Relaxed structures from a DFT study of interstitial B in Al2SbAs (P-4m2)

They can include metastable forms and reference structures, such as a clean host or a free molecule. Learned potentials proposed many of the starting structures, and made any amorphous part.

A periodic cell (Al24As12BSb12, charge +3), relaxed in DD-RSH-CAM with forces of up to 0.12 eV/Å left:
49
Lattice="-4.1789 -8.3578 -5.9181 4.1789 -8.3578 5.9181 -8.3578 4.1789 5.9181" pbc="T T T"
As -2.128 -6.317 -2.861
As -6.319 -6.165 -2.949
Al -2.135 -12.853 -1.815
Al -6.262 -8.297 -1.697
Al -6.313 -4.114 -1.56
Al -2.121 -4.119 -1.604
B -2.124 -7.605 -1.286
Al -2.143 -10.228 -0.658
Sb -4.018 -8.159 -0.186
Sb -0.206 -8.188 -0.235
Sb -0.111 -12.474 -0.067
Sb -4.152 -12.418 -0.084
Sb -8.306 -8.317 -0.039
Sb -8.406 -4.129 0.024
Sb -4.199 -4.086 -0.013
Al -0.084 -14.581 1.636
Al -0.105 -10.356 1.586
Al -4.149 -10.336 1.607
Al -8.321 -6.248 1.562
Al -0.077 -6.158 1.582
Al -4.143 -6.114 1.637
Al -8.368 -2.083 1.65
Al -4.209 -1.98 1.561
Al -0.027 -2.022 1.556
As -6.282 -10.348 2.898
As -10.448 -6.54 2.867
As -6.26 -6.219 2.922
As -6.265 -1.996 2.942
As -2.107 -2.017 2.894
As -2.122 -10.359 2.995
As -2.095 -6.208 2.995
Al -6.285 -4.103 4.213
Al -6.259 -12.455 4.277
Al 2.051 -8.433 4.327
Al -6.294 -8.271 4.289
Al -2.134 -4.066 4.27
Al -6.225 0.097 4.276
Al -2.157 -8.28 4.38
Sb -8.35 -12.443 5.886
Sb -0.031 -8.238 5.91
Sb -4.229 -4.167 5.86
Sb -8.336 0.076 5.852
Sb -4.269 -8.361 5.959
Al -4.168 -2.075 7.41
Al -4.191 -6.231 7.468
Al -0.017 -6.159 7.507
As -6.291 -2.33 8.704
As -6.316 -6.26 8.787
As -2.114 -6.174 8.838

A periodic cell (Al24As12BSb12, charge +2, net moment 1 μB), relaxed in DD-RSH-CAM:
49
Lattice="-4.1789 -8.3578 -5.9181 4.1789 -8.3578 5.9181 -8.3578 4.1789 5.9181" pbc="T T T"
As -6.323 -6.164 -2.977
As -2.117 -6.295 -2.854
Al -2.125 -12.807 -1.77
Al -6.267 -8.283 -1.703
Al -6.311 -4.106 -1.587
Al -2.111 -4.105 -1.604
B -2.117 -7.644 -1.327
Al -2.136 -10.188 -0.59
Sb -0.187 -8.177 -0.222
Sb -4.038 -8.144 -0.2
Sb -4.183 -12.441 -0.077
Sb -0.073 -12.507 -0.044
Sb -8.307 -8.316 -0.034
Sb -8.398 -4.132 0.015
Sb -4.202 -4.08 -0.02
Al -0.103 -10.352 1.536
Al -4.155 -10.324 1.548
Al -0.055 -14.589 1.633
Al -8.338 -6.246 1.573
Al -0.069 -6.173 1.591
Al -4.157 -6.123 1.616
Al -8.371 -2.076 1.636
Al -4.202 -1.98 1.556
Al -0.021 -2.037 1.58
As -6.278 -10.361 2.891
As -10.45 -6.469 2.91
As -6.265 -6.232 2.923
As -6.265 -1.998 2.932
As -2.112 -2.025 2.91
As -2.125 -10.36 2.959
As -2.109 -6.216 2.982
Al -6.295 -4.104 4.209
Al -6.268 -12.454 4.28
Al 2.071 -8.428 4.319
Al -6.296 -8.301 4.292
Al -2.146 -4.088 4.278
Al -6.235 0.086 4.29
Al -2.144 -8.299 4.357
Sb -8.346 -12.467 5.906
Sb -4.251 -8.352 5.944
Sb -0.023 -8.25 5.896
Sb -4.246 -4.164 5.865
Sb -8.341 0.067 5.877
Al -4.172 -2.073 7.428
Al -4.198 -6.232 7.48
Al -0.038 -6.167 7.493
As -6.286 -2.295 8.735
As -6.319 -6.254 8.789
As -2.116 -6.186 8.851

A periodic cell (Al24As12BSb12, charge +1), relaxed in DD-RSH-CAM:
49
Lattice="-4.1789 -8.3578 -5.9181 4.1789 -8.3578 5.9181 -8.3578 4.1789 5.9181" pbc="T T T"
Sb -4.107 -8.474 -5.809
As -6.355 -6.277 -3.018
As -2.143 -6.268 -3.014
As -2.168 -10.51 -2.945
Al -6.389 -8.362 -1.664
Al -2.23 -8.359 -1.675
Al -6.353 -4.187 -1.667
Al -2.208 -4.173 -1.686
Al -2.025 -12.449 -1.434
Sb -4.311 -8.346 -0.06
Sb -4.283 -4.182 -0.072
Sb -0.227 -8.19 0.036
Sb -0.228 -4.357 0.042
Sb -8.398 -4.201 -0.018
Sb 0.073 -12.457 0.103
B -0.771 -6.277 1.233
Al -4.137 -10.468 1.476
Al -4.447 -6.252 1.528
Al -8.421 -2.08 1.523
Al -4.286 -2.078 1.492
Al -0.064 -14.64 1.584
Al -0.002 -10.315 1.628
Al -8.463 -6.276 1.59
Al -0.087 -2.238 1.65
Al 0.966 -6.262 2.212
As -2.269 -6.279 2.687
As -6.114 -10.469 2.945
As -2.114 -10.464 2.892
As -6.349 -2.085 2.905
As -2.224 -2.086 2.894
As -6.44 -6.221 3.013
Al -2.145 -8.332 4.154
Al -2.177 -4.221 4.15
Al -6.287 -12.572 4.296
Al -6.288 -8.354 4.291
Al -6.408 -4.09 4.357
Al -6.406 -0.092 4.365
Al 2.173 -8.482 4.472
Sb -4.173 -8.337 5.85
Sb -0.081 -8.326 5.811
Sb -4.216 -4.214 5.848
Sb -0.106 -4.242 5.823
Sb -4.266 -0.003 5.906
Al -3.898 -2.116 7.403
Al -4.188 -6.277 7.48
Al -0.094 -6.295 7.482
As -2.157 -6.335 8.91
As -6.259 -6.225 8.856
As -5.453 -2.111 9.354

A periodic cell (Al24As12BSb12, net moment 1 μB), relaxed in DD-RSH-CAM with forces of up to 0.17 eV/Å left:
49
Lattice="-4.1789 -8.3578 -5.9181 4.1789 -8.3578 5.9181 -8.3578 4.1789 5.9181" pbc="T T T"
Sb -4.151 -8.373 -5.876
As -2.094 -10.475 -2.901
As -6.198 -6.467 -2.929
Al -6.38 -4.415 -1.637
Al -2.067 -4.215 -1.565
Al -2.098 -12.534 -1.527
Al -6.204 -8.475 -1.52
Al -2.079 -8.405 -1.528
Sb -4.241 -4.206 -0.078
Sb -8.335 -8.381 0.03
Sb 0.006 -12.547 0.081
Sb -4.134 -8.485 0.126
Sb -8.368 -4.235 0.073
Al 0.395 -10.388 1.512
Al -4.221 -6.282 1.548
Al -4.176 -2.136 1.546
Al -0.005 -6.26 1.617
Al -8.308 -2.127 1.616
Al 0.013 -2.106 1.626
Al 0.066 -14.662 1.653
Al -4.384 -10.612 1.72
Al -8.38 -6.311 1.652
As -1.562 -9.831 2.852
As -2.13 -6.121 2.902
As -2.095 -2.103 2.94
B -2.846 -11.244 3.024
As -6.45 -10.468 3.034
As -6.271 -6.284 2.974
As 2.044 -6.266 3.018
As -10.387 -2.13 3.009
As -6.214 -2.083 2.95
Al -6.295 -8.365 4.349
Al 2.129 -8.361 4.35
Al -6.209 -4.17 4.283
Al -2.098 -4.125 4.314
Al -6.227 -0.007 4.332
Al -6.252 -12.561 4.357
Al -2.049 -8.03 4.406
Sb -4.166 -8.403 5.913
Sb 0.043 -8.36 5.946
Sb -4.162 -4.188 5.937
Sb -0.032 -4.24 5.931
Sb -8.271 -4.135 5.883
Sb -8.324 -0.003 5.934
Al -4.041 -6.298 7.503
Al -4.283 -2.105 7.534
Al 0.093 -6.302 7.555
As -6.047 -6.288 8.94
As -1.993 -6.284 8.897

A periodic cell (Al24As12BSb12, charge -1), relaxed in DD-RSH-CAM:
49
Lattice="-4.1789 -8.3578 -5.9181 4.1789 -8.3578 5.9181 -8.3578 4.1789 5.9181" pbc="T T T"
Sb -4.142 -8.385 -5.848
As -2.087 -10.492 -2.876
As -6.201 -6.451 -2.924
Al -6.371 -4.343 -1.698
Al -2.085 -12.538 -1.474
Al -6.2 -8.453 -1.516
Al -2.058 -8.428 -1.478
Al -2.039 -4.233 -1.543
Sb -4.242 -4.208 -0.094
Sb -8.344 -8.391 0.031
Sb 0.021 -12.506 0.143
Sb -4.148 -8.506 0.142
Sb -8.347 -4.249 0.06
Al -4.214 -6.287 1.539
Al -4.159 -2.13 1.526
Al 0.433 -10.362 1.636
Al -0.036 -6.31 1.637
Al -8.318 -2.136 1.602
Al 0.074 -14.657 1.67
Al -8.386 -6.314 1.653
Al 0.017 -2.123 1.651
Al -4.451 -10.584 1.818
As -1.695 -9.662 2.455
As -2.15 -6.123 2.932
As -6.204 -2.073 2.922
B -2.849 -11.147 3.021
As -6.271 -6.293 2.966
As -10.376 -2.152 3.032
As -2.098 -2.097 2.954
As -6.55 -10.468 3.058
As 2.009 -6.277 3.052
Al -2.039 -8.159 4.293
Al -6.193 -4.161 4.253
Al -2.075 -4.121 4.328
Al -6.231 -0.01 4.329
Al -6.254 -12.56 4.365
Al -6.318 -8.368 4.371
Al 2.14 -8.386 4.368
Sb -4.138 -8.42 5.875
Sb 0.016 -8.365 5.913
Sb -8.214 -4.168 5.88
Sb -4.159 -4.191 5.93
Sb -0.028 -4.191 5.975
Sb -8.307 -0.034 5.969
Al -4.002 -6.319 7.479
Al 0.106 -6.306 7.529
Al -4.348 -2.114 7.539
As -1.969 -6.285 8.893
As -5.955 -6.314 8.969

A periodic cell (Al24As12BSb12, net moment 1 μB), relaxed in HSE06 with forces of up to 0.17 eV/Å left:
49
Lattice="-4.1789 -8.3578 -5.9181 4.1789 -8.3578 5.9181 -8.3578 4.1789 5.9181" pbc="T T T"
As -6.299 -6.247 -2.973
As -2.181 -10.408 -2.882
As -2.127 -6.265 -2.9
Al -2.066 -12.517 -1.557
Al -6.343 -8.293 -1.621
Al -6.29 -4.247 -1.554
Al -2.087 -4.173 -1.56
Al -2.117 -8.316 -1.504
Sb -4.144 -12.49 0.042
Sb -4.278 -8.391 -0.016
Sb -8.387 -4.185 0.038
Sb -4.194 -4.177 0.034
Sb 0.009 -12.5 0.051
Sb -0.034 -8.23 0.13
Al -4.582 -6.304 1.517
Al -0.016 -14.599 1.619
Al -4.14 -10.434 1.637
Al 0.039 -10.398 1.622
Al -8.517 -6.265 1.625
Al -8.42 -2.103 1.638
Al -4.237 -2.051 1.579
Al -0.042 -2.032 1.609
Al 0.207 -6.098 1.713
As -2.646 -6.885 2.883
As -2.152 -1.933 2.909
As -2.054 -10.588 2.972
As -6.225 -10.429 2.965
As -6.489 -6.236 3.04
B -1.344 -5.494 3.009
As -6.311 -2.075 2.976
Al -6.264 -12.511 4.327
Al -6.3 -8.357 4.34
Al 2.125 -8.344 4.327
Al -1.973 -3.953 4.271
Al -6.281 0.026 4.314
Al -6.323 -4.136 4.402
Al -2.151 -8.67 4.453
Sb -4.109 -4.18 5.838
Sb -8.339 -12.496 5.936
Sb -0.003 -8.316 5.893
Sb -4.217 0.017 5.94
Sb -8.342 0.067 5.921
Sb -4.241 -8.372 5.986
Al -4.157 -6.227 7.494
Al -0.035 -6.231 7.506
Al -4.082 -2.111 7.464
As -6.233 -6.259 8.899
As -2.094 -6.241 8.885
As -6.07 -2.066 8.923

A periodic cell (Al24As12BSb12, net moment 1 μB), relaxed in DD-RSH-CAM with forces of up to 0.16 eV/Å left:
49
Lattice="-4.1789 -8.3578 -5.9181 4.1789 -8.3578 5.9181 -8.3578 4.1789 5.9181" pbc="T T T"
As -6.299 -6.247 -2.973
As -2.183 -10.408 -2.881
As -2.128 -6.266 -2.901
Al -2.066 -12.518 -1.559
Al -6.344 -8.292 -1.621
Al -6.289 -4.248 -1.554
Al -2.087 -4.174 -1.562
Al -2.118 -8.316 -1.505
Sb -4.144 -12.491 0.042
Sb -4.279 -8.392 -0.015
Sb -8.386 -4.185 0.038
Sb -4.192 -4.177 0.034
Sb 0.009 -12.5 0.051
Sb -0.035 -8.23 0.13
Al -4.583 -6.303 1.519
Al -0.016 -14.599 1.619
Al -4.139 -10.434 1.639
Al 0.04 -10.398 1.623
Al -8.519 -6.265 1.626
Al -8.421 -2.103 1.638
Al -4.239 -2.051 1.579
Al -0.043 -2.032 1.611
Al 0.209 -6.1 1.713
As -2.643 -6.884 2.88
As -2.155 -1.932 2.909
As -2.053 -10.589 2.973
As -6.223 -10.43 2.965
As -6.491 -6.236 3.041
B -1.339 -5.488 3.009
As -6.312 -2.076 2.976
Al -6.264 -12.512 4.326
Al -6.3 -8.357 4.337
Al 2.126 -8.345 4.326
Al -1.976 -3.951 4.271
Al -6.282 0.026 4.314
Al -6.324 -4.136 4.4
Al -2.151 -8.668 4.451
Sb -4.111 -4.182 5.837
Sb -8.338 -12.497 5.936
Sb -0.002 -8.315 5.893
Sb -4.218 0.017 5.941
Sb -8.343 0.066 5.922
Sb -4.242 -8.371 5.984
Al -4.157 -6.227 7.495
Al -0.035 -6.231 7.507
Al -4.08 -2.112 7.464
As -6.233 -6.26 8.899
As -2.094 -6.242 8.886
As -6.068 -2.067 8.923
